DFT results

| crystal | symmetry | case | functional | result |
|---|---|---|---|---|
| Pt5B2 | C2/c | (110) surface, 9.0 Å film | PET-OMat-S (machine-learned potential) | surface energy per unit area 1.54 J/m² |
| rock-salt InTe | - | Zr on the In site (Zr_In), 1 in every 16 substituted | v2-sregTM | electronic DOS in a window of about ±0.4 eV centered on the Fermi energy 0.452 states/eV per atom |